First-principles data

Compound & System & Method & Maximum C-Cr-N angle [degrees] \\
\hline
gaseous Cr(CO)4(NH3) & name: amminetetracarbonylchromium & ωB97X-D3(BJ) & 160 \\